First-principles data

Q: What does rev-vdW-DF2 give for Mg_6 cluster on the clean α-Al2O3(0001) surface (lowest form found, unreacted with the surface) (remark: the same calculation in r2SCAN+rVV10 missed its lab check; the flat form isn't level)?
A: The binding energy per atom relative to isolated adatoms (positive = bound) is 0.27 eV, the binding energy of one atom to the rest of the adsorbed cluster, relative to an isolated adatom (positive if bound) is 0.19 eV, the E_form per atom (vs. bulk metal) is -0.14 eV, the average energy per atom needed to remove all atoms of the cluster from the surface to vacuum as free atoms is 1.51 eV, the E_frag (4 + 2 atoms, fragments adsorbed) is 1.01 eV and the E_frag (3 + 3 atoms, fragments adsorbed) is -0.09 eV.

Q: What does rev-vdW-DF2 give for the Co_n cluster (n = 5) adsorbed on a 1T-phase HfS2 monolayer (lowest form found, unreacted with the surface) (remark: the same calculation in r2SCAN+rVV10 missed its lab check; rests on an intact structure that is metastable against reacting with the surface; the program warned about an electronic state; the flat form isn't level)?
A: The binding energy per atom relative to isolated adatoms (positive = bound) is -0.06 eV, the binding energy of one atom to the rest of the adsorbed cluster, relative to an isolated adatom (positive if bound) is -0.15 eV, the E_form per atom (vs. bulk metal) is 1.24 eV, the average energy per atom needed to remove all atoms of the cluster from the surface to vacuum as free atoms is 3.93 eV and the E_frag (3 + 2 atoms, fragments adsorbed) is -0.03 eV.

Q: What does HSE06+D3(BJ)//r2SCAN+rVV10 give for Au_6 cluster on the clean m-HfO2(-111) surface (lowest form found, unreacted with the surface) (remark: the same calculation in r2SCAN+rVV10 missed its lab check; rests on an intact structure that is metastable against reacting with the surface)?
A: The binding energy per atom relative to isolated adatoms (positive = bound) is 1.32 eV, the average energy per atom needed to remove all atoms of the cluster from the surface to vacuum as free atoms is 2.50 eV and the E_frag (4 + 2 atoms, fragments adsorbed) is 0.84 eV.

Task: estimate the RPBE result for a 4-atom In cluster on bare TiN(111), ending in Ti (lowest form found, unreacted with the surface) (remark: the same calculation in r2SCAN+rVV10 missed its lab check; a larger cell may hold a lower, longer shape; the program warned about an electronic state; the slab's magnetism may be an artefact).
Answer: binding energy per atom relative to isolated adatoms (positive = bound) 0.21 eV and binding energy of one atom to the rest of the adsorbed cluster, relative to an isolated adatom (positive if bound) 0.40 eV

Task: estimate the PBEsol result for the Ag_n cluster (n = 2) on a clean wurtzite ZnO(10-10) slab (lowest form found, unreacted with the surface) (remark: the same calculation in r2SCAN+rVV10 missed its lab check).
Answer: binding energy per atom relative to isolated adatoms (positive = bound) 0.82 eV, binding energy of one atom to the rest of the adsorbed cluster, relative to an isolated adatom (positive if bound) 1.64 eV, E_form per atom (vs. bulk metal) 1.08 eV and average energy per atom needed to remove all atoms of the cluster from the surface to vacuum as free atoms 2.01 eV

Q: What does rev-vdW-DF2 give for a 3-atom Ta cluster on Si(111), with one CH3 on each top Si atom (lowest form found, unreacted with the surface) (remark: the same calculation in r2SCAN+rVV10 missed its lab check; may include a change of the surface itself; rests on an intact structure that is metastable against reacting with the surface)?
A: The binding energy per atom relative to isolated adatoms (positive = bound) is 3.68 eV, the binding energy of one atom to the rest of the adsorbed cluster, relative to an isolated adatom (positive if bound) is 6.00 eV, the E_form per atom (vs. bulk metal) is 4.38 eV and the average energy per atom needed to remove all atoms of the cluster from the surface to vacuum as free atoms is 3.87 eV.

Q: What does rev-vdW-DF2 give for a 2-atom Cu cluster on Ge(100)-(2×1), with one H on each dimer atom (lowest form found, unreacted with the surface) (remark: the same calculation in r2SCAN+rVV10 missed its lab check; an atom lies within the surface; includes the cost of raising sunken adatoms to the surface; rests on an intact structure that is metastable against reacting with the surface)?
A: The binding energy per atom relative to isolated adatoms (positive = bound) is 0.42 eV and the binding energy of one atom to the rest of the adsorbed cluster, relative to an isolated adatom (positive if bound) is 0.84 eV.

Task: estimate the r2SCAN+rVV10 result for 5-atom Co cluster on the Ru(0001) surface (lowest form found, unreacted with the surface) (remark: this method missed its lab check).
Answer: binding energy per atom relative to isolated adatoms (positive = bound) 0.39 eV, average energy per atom needed to remove all atoms of the cluster from the surface to vacuum as free atoms 4.41 eV and E_frag (3 + 2 atoms, fragments adsorbed) 0.95 eV

Q: What does PBEsol give for a 3-atom Ru cluster on bare Si0.5Ge0.5(100), with buckled dimers (p(2×2)) (lowest form found, including any reaction with the surface) (remark: the same calculation in r2SCAN+rVV10 missed its lab check; may include a change of the surface itself; an atom lies within the surface; it reacts with the surface, and a lower structure may well be missing)?
A: The binding energy per atom relative to isolated adatoms (positive = bound) is 1.40 eV, the E_form per atom (vs. bulk metal) is 0.39 eV and the average energy per atom needed to remove all atoms of the cluster from the surface to vacuum as free atoms is 7.37 eV.

Q: What does RPBE give for a 3-atom Au cluster on Ti(0001) (lowest form found, unreacted with the surface) (remark: the same calculation in r2SCAN+rVV10 missed its lab check; the slab's magnetism may be an artefact)?
A: The binding energy per atom relative to isolated adatoms (positive = bound) is -0.02 eV, the binding energy of one atom to the rest of the adsorbed cluster, relative to an isolated adatom (positive if bound) is -0.02 eV, the E_form per atom (vs. bulk metal) is -1.17 eV and the average energy per atom needed to remove all atoms of the cluster from the surface to vacuum as free atoms is 3.62 eV.

Task: estimate the PBEsol result for a 2-atom Ir cluster on bare GaN(10-10) (lowest form found, unreacted with the surface) (remark: the same calculation in r2SCAN+rVV10 missed its lab check).
Answer: binding energy per atom relative to isolated adatoms (positive = bound) 1.18 eV, binding energy of one atom to the rest of the adsorbed cluster, relative to an isolated adatom (positive if bound) 2.37 eV, E_form per atom (vs. bulk metal) 2.99 eV and average energy per atom needed to remove all atoms of the cluster from the surface to vacuum as free atoms 5.39 eV

Q: What does PBEsol give for a cluster of 5 Pd atoms on a WSe2 monolayer (lowest form found, unreacted with the surface) (remark: the same calculation in r2SCAN+rVV10 missed its lab check)?
A: The binding energy per atom relative to isolated adatoms (positive = bound) is 0.32 eV, the binding energy of one atom to the rest of the adsorbed cluster, relative to an isolated adatom (positive if bound) is 0.60 eV, the E_form per atom (vs. bulk metal) is 1.74 eV, the average energy per atom needed to remove all atoms of the cluster from the surface to vacuum as free atoms is 2.71 eV and the E_frag (3 + 2 atoms, fragments adsorbed) is 0.87 eV.

Task: estimate the PBEsol result for a 6-atom Cu cluster on bare tetragonal W2N(001), of the β-Mo2N type (lowest form found, unreacted with the surface) (remark: the same calculation in r2SCAN+rVV10 missed its lab check; the surface is metastable, as it has a lower form; the flat form isn't level).
Answer: binding energy per atom relative to isolated adatoms (positive = bound) 0.04 eV, binding energy of one atom to the rest of the adsorbed cluster, relative to an isolated adatom (positive if bound) -0.08 eV, E_form per atom (vs. bulk metal) 0.12 eV, average energy per atom needed to remove all atoms of the cluster from the surface to vacuum as free atoms 3.95 eV, E_frag (4 + 2 atoms, fragments adsorbed) 0.90 eV and E_frag (3 + 3 atoms, fragments adsorbed) 0.65 eV

Q: What does HSE06+D3(BJ)//r2SCAN+rVV10 give for a 2-atom Fe cluster on monolayer MoS2 (lowest form found, unreacted with the surface) (remark: the same calculation in r2SCAN+rVV10 missed its lab check; rests on an intact structure that is metastable against reacting with the surface)?
A: The binding energy per atom relative to isolated adatoms (positive = bound) is 0.21 eV, the binding energy of one atom to the rest of the adsorbed cluster, relative to an isolated adatom (positive if bound) is 0.43 eV and the average energy per atom needed to remove all atoms of the cluster from the surface to vacuum as free atoms is 1.40 eV.

Task: estimate the r2SCAN+rVV10 result for Rh_2 on H-terminated α-cristobalite SiO2(101) (Si-H density 4.9 nm⁻²) (lowest form found, including any reaction with the surface) (remark: this method missed its lab check; it reacts with the surface, and a lower structure may well be missing).
Answer: binding energy per atom relative to isolated adatoms (positive = bound) 0.79 eV, E_form per atom (vs. bulk metal) 2.36 eV and average energy per atom needed to remove all atoms of the cluster from the surface to vacuum as free atoms 3.43 eV

Task: estimate the r2SCAN+rVV10 result for a 2-atom Ru cluster on bare NiSi(010), in the setting Pnma, whose b is the shortest axis (lowest form found, including any reaction with the surface) (remark: this method missed its lab check; it reacts with the surface, and a lower structure may well be missing; the thin slab distorts; the surface is metastable, as it has a lower form).
Answer: binding energy per atom relative to isolated adatoms (positive = bound) -0.05 eV, E_form per atom (vs. bulk metal) -0.30 eV and average energy per atom needed to remove all atoms of the cluster from the surface to vacuum as free atoms 6.97 eV

Q: What does RPBE give for a 6-atom rhodium cluster on the bare (001) face of β-Mo2N (lowest form found, unreacted with the surface) (remark: the same calculation in r2SCAN+rVV10 missed its lab check)?
A: The binding energy per atom relative to isolated adatoms (positive = bound) is -0.12 eV, the binding energy of one atom to the rest of the adsorbed cluster, relative to an isolated adatom (positive if bound) is -0.60 eV, the E_form per atom (vs. bulk metal) is 0.52 eV and the average energy per atom needed to remove all atoms of the cluster from the surface to vacuum as free atoms is 4.47 eV.

Task: estimate the RPBE result for Ag_3 cluster on the clean W-terminated WC(0001) surface (lowest form found, unreacted with the surface) (remark: the same calculation in r2SCAN+rVV10 missed its lab check).
Answer: binding energy per atom relative to isolated adatoms (positive = bound) -0.03 eV, binding energy of one atom to the rest of the adsorbed cluster, relative to an isolated adatom (positive if bound) 0.04 eV, E_form per atom (vs. bulk metal) -0.13 eV and average energy per atom needed to remove all atoms of the cluster from the surface to vacuum as free atoms 2.14 eV

Task: estimate the RPBE result for 3-atom Ni cluster on the Ta(110) surface (lowest form found, unreacted with the surface) (remark: the same calculation in r2SCAN+rVV10 missed its lab check).
Answer: binding energy per atom relative to isolated adatoms (positive = bound) 0.03 eV, binding energy of one atom to the rest of the adsorbed cluster, relative to an isolated adatom (positive if bound) 0.08 eV, E_form per atom (vs. bulk metal) -0.44 eV and average energy per atom needed to remove all atoms of the cluster from the surface to vacuum as free atoms 4.57 eV

Task: estimate the RPBE result for 6-atom Ti cluster on the W(110) surface (lowest form found, unreacted with the surface) (remark: the same calculation in r2SCAN+rVV10 missed its lab check).
Answer: binding energy per atom relative to isolated adatoms (positive = bound) 0.28 eV, binding energy of one atom to the rest of the adsorbed cluster, relative to an isolated adatom (positive if bound) 0.40 eV, E_form per atom (vs. bulk metal) -0.39 eV, average energy per atom needed to remove all atoms of the cluster from the surface to vacuum as free atoms 5.21 eV, E_frag (4 + 2 atoms, fragments adsorbed) 0.51 eV and E_frag (3 + 3 atoms, fragments adsorbed) 0.57 eV

Q: What does r2SCAN+rVV10 give for Ru_3 cluster on the clean α-MoO3(010) surface (lowest form found, unreacted with the surface) (remark: this method missed its lab check)?
A: The binding energy per atom relative to isolated adatoms (positive = bound) is 0.67 eV, the E_form per atom (vs. bulk metal) is 2.21 eV and the average energy per atom needed to remove all atoms of the cluster from the surface to vacuum as free atoms is 4.46 eV.

Task: estimate the r2SCAN+rVV10 result for Ag_6/MgO(100) (clean surface) (lowest form found, unreacted with the surface) (remark: this method missed its lab check).
Answer: binding energy per atom relative to isolated adatoms (positive = bound) 1.21 eV, binding energy of one atom to the rest of the adsorbed cluster, relative to an isolated adatom (positive if bound) 1.99 eV, E_form per atom (vs. bulk metal) 1.21 eV, average energy per atom needed to remove all atoms of the cluster from the surface to vacuum as free atoms 1.96 eV, E_frag (4 + 2 atoms, fragments adsorbed) 2.00 eV and E_frag (3 + 3 atoms, fragments adsorbed) 2.66 eV

Q: What does r2SCAN+rVV10 give for Au_3 on clean distorted-cubic TaN(100) (lowest form found, unreacted with the surface) (remark: this method missed its lab check; the slab's magnetism may be an artefact; a soft, vacancy-free slab, unlike the real crystal)?
A: The binding energy per atom relative to isolated adatoms (positive = bound) is 0.19 eV, the binding energy of one atom to the rest of the adsorbed cluster, relative to an isolated adatom (positive if bound) is 0.32 eV, the E_form per atom (vs. bulk metal) is 0.37 eV and the average energy per atom needed to remove all atoms of the cluster from the surface to vacuum as free atoms is 3.45 eV.

Task: estimate the r2SCAN+rVV10 result for Al4 cluster on Al(111) (lowest form found, unreacted with the surface) (remark: this method missed its lab check).
Answer: binding energy per atom relative to isolated adatoms (positive = bound) 0.43 eV, binding energy of one atom to the rest of the adsorbed cluster, relative to an isolated adatom (positive if bound) 0.62 eV, E_form per atom (vs. bulk metal) 0.44 eV, average energy per atom needed to remove all atoms of the cluster from the surface to vacuum as free atoms 3.29 eV and E_frag (2 + 2 atoms, fragments adsorbed) 0.89 eV